- orthorhombic HfPd6Cu5 [Cmmm, #65]: r2SCAN states at Fermi level with spin-orbit coupling 0.32 per eV per atom
- BaAu3As3 [Pm-3n]: r2SCAN+rVV10 states at Fermi level with spin-orbit coupling 0.32 per eV per atom
- orthorhombic Ti6CoIr5 [Cmmm, #65]: r2SCAN states at Fermi level with spin-orbit coupling 0.78 per eV per atom, cohesive energy with spin-orbit coupling 6.22 eV/atom
- orthorhombic Tb3Au3Ga8 [Immm, #71]: r2SCAN states at Fermi level with spin-orbit coupling 0.23 per eV per atom
- Ca2NiAu3Al4 [P-4m2]: r2SCAN states at Fermi level with spin-orbit coupling 0.47 per eV per atom
- monoclinic Ni2RhTe3 [P2_1/m, #11]: r2SCAN+rVV10 states at Fermi level with spin-orbit coupling 0.68 per eV per atom
- orthorhombic Ti6AgBi [Amm2, #38]: r2SCAN states at Fermi level with spin-orbit coupling 0.72 per eV per atom
- orthorhombic Ti5Ir6Zn [Immm, #71]: r2SCAN states at Fermi level with spin-orbit coupling 0.74 per eV per atom, cohesive energy with spin-orbit coupling 6.12 eV/atom
- half-Heusler HfIrAs: r2SCAN states at Fermi level with spin-orbit coupling 0.00 per eV per atom
- trigonal Ta3Fe8In [P3m1, #156]: r2SCAN states at Fermi level with spin-orbit coupling 0.65 per eV per atom
- Sc2MnIr3Si4 [P-4m2]: r2SCAN states at Fermi level with spin-orbit coupling 0.54 per eV per atom, cohesive energy with spin-orbit coupling 5.81 eV/atom
- trigonal AcPaNi2Si2 [P-3m1, #164]: r2SCAN states at Fermi level with spin-orbit coupling 0.32 per eV per atom
- tetragonal Hf2MnAu [P4/mmm, #123]: r2SCAN states at Fermi level with spin-orbit coupling 0.58 per eV per atom
- hexagonal Sc6VTe2 [P-62m, #189]: r2SCAN states at Fermi level with spin-orbit coupling 0.57 per eV per atom
- orthorhombic TaNb6Mo [Cmmm, #65]: r2SCAN states at Fermi level with spin-orbit coupling 1.17 per eV per atom
- tetragonal HfPt5Au2 [I4/mmm, #139]: r2SCAN states at Fermi level with spin-orbit coupling 0.57 per eV per atom
- orthorhombic Y2Ga3Sn [Pmm2, #25]: r2SCAN states at Fermi level with spin-orbit coupling 0.30 per eV per atom
- Y8Pt [P-62m]: r2SCAN states at Fermi level with spin-orbit coupling 1.16 per eV per atom, cohesive energy with spin-orbit coupling 4.49 eV/atom
- monoclinic PdPt5Se12 [C2/m, #12]: r2SCAN+rVV10 states at Fermi level with spin-orbit coupling 0.03 per eV per atom
- Rb4Pu3HfTe8 [R-3m]: r2SCAN+rVV10 states at Fermi level with spin-orbit coupling 0.93 per eV per atom
- hexagonal Hf5FeSn3 [P6_3/mcm, #193]: r2SCAN states at Fermi level with spin-orbit coupling 0.61 per eV per atom
- TiTe [I41md]: r2SCAN states at Fermi level with spin-orbit coupling 0.15 per eV per atom
- monoclinic Au4Sn [C2/m, #12]: r2SCAN states at Fermi level with spin-orbit coupling 0.28 per eV per atom
- ScPdAu6 [C2/m]: r2SCAN states at Fermi level with spin-orbit coupling 0.38 per eV per atom